Simulation summary

formula & symmetry & system & method & ionization energy [eV] \\
\hline
ZnSiS$_{3}$ & No. 9 & (010)-oriented surface, t$_{film}$ = 11.1 Å & HSE06@PBE & 6.7 \\
In$_{3}$Al$_{2}$P$_{5}$ & No. 119 & (100)-oriented surface, t$_{film}$ = 8.1 Å & GGA-PBE & 5.4 \\